Simulation summary

compound, space group, system, method, remark, energy of formation [eV per atom]
ZrTeS4, C2/m, "isolated sheet, thickness 1 layer", DFT-LDA, doubtful: it includes the strain energy of another functional's geometry, -0.81
CoNi2Cu2, P-3m1, -, PET-OMat-S (machine-learned potential), -, 0.01